First-principles data

Compound  Symmetry  System  Functional  Remark  E_surf [J/m²]
LaRuGe  I4/mmm, #139  (001) facet  r2SCAN meta-GGA  -  0.37
zinc-blende InSb  F4̄3m, #216  (311) facet  r²SCAN+rVV10  -  0.64
Ca2SF2  P-3m1  (01-12) surface  r2SCAN meta-GGA  -  0.60
RuOs₂Te₆  Pbca, #61  (001) facet  r²SCAN+rVV10  -  1.24
NaAgAl2O4  Pc  (10-1) surface  r2SCAN meta-GGA  -  1.36
2H-NbSe₂  -  (0001) facet  r²SCAN+rVV10  -  0.19
Cs₂(N₃)Br  I4/mmm, #139  (101) facet  r²SCAN+rVV10  -  0.27
Na₂Ca₆Mn₈Si₁₅H₃O₄₂(BO₃)  P1, #1  (010) facet  r²SCAN+U  may be polar  0.97
6H-BaGeO₃  P6₃/mmc, #194  (112̄0) facet  r2SCAN meta-GGA  -  0.98
SmMoN₃  R3c, #161  (112̄6) facet  r2SCAN meta-GGA  may be polar  1.51
CaTh₂Ge₂  P4/mbm, #127  (110) facet  r2SCAN meta-GGA  -  1.21
La₂PtC  Cmcm, #63  (130) facet  r2SCAN meta-GGA  -  0.81
BiOS  I4/mmm, #139  (102) facet  r²SCAN+rVV10  -  0.66
antiperovskite La₃InO  Pm3̄m, #221  (110) facet  r2SCAN meta-GGA  -  1.10
TaSiTe  P4/nmm, #129  (001) facet  r2SCAN meta-GGA  -  0.06
Ti₁₃Pt₁₉N₆  Pm3̄m, #221  (111) facet  DFT (PBEsol)  -  1.92
Y₄Sb₃O  I4̄2d, #122  (301) facet  r2SCAN meta-GGA  -  0.76
Lu₂Mg₂Ga₂HfGeO₁₂  Ibca, #73  (100) facet  r2SCAN meta-GGA  -  1.48
Sr₅Hf₂N₆  C2/m, #12  (130) facet  r2SCAN meta-GGA  -  0.39
RbSiH2F3  R3m  (0001) surface  r²SCAN+rVV10  -  0.05
WONH  P3m1  (10-13) surface  r²SCAN+rVV10  may be polar  1.92
CoPt₂Zn  P4/mmm, #123  (112) facet  r2SCAN meta-GGA  -  1.82
Pt5Al6O12  P-62m  (11-22) surface  r2SCAN meta-GGA  -  1.69
Ba31CaTi7SiN32  P1  (010) surface  r2SCAN meta-GGA  may be polar  0.69
NaTh₂S₃  P3̄m1, #164  (011̄4) facet  r2SCAN meta-GGA  -  0.65
CdAlBS4  I-4  (110) surface  r²SCAN+rVV10  -  0.86
Y2Cu8InSn  P-4m2  (211) surface  r2SCAN meta-GGA  -  1.25
BaMgAl₄CSe₆  F4̄3m, #216  (110) facet  r2SCAN meta-GGA  -  0.73
Ti₁₆NbRu₁₅  Fm3̄m, #225  (331) facet  r2SCAN meta-GGA  -  2.91
LaNiAl  P6̄2m, #189  (213̄1) facet, spin-unpolarized  r2SCAN meta-GGA  -  1.16
YZrRe₄  P6₃mc, #186  (112̄0) facet  r2SCAN meta-GGA  -  2.67
Ta4Pt4In3Ga  P-43m  (311) surface  r²SCAN+rVV10  may be polar  2.40